At the HSE06 hybrid DFT level, V_O + 2 F near the a-HfO2/a-SiO2 interface (2.7 Å into the a-HfO2 from interface 1) (remark: one site in one model; not checked against measurements) shows an energy required to remove 2 F as free atoms, with the charge staying at +1 of 7.44 eV.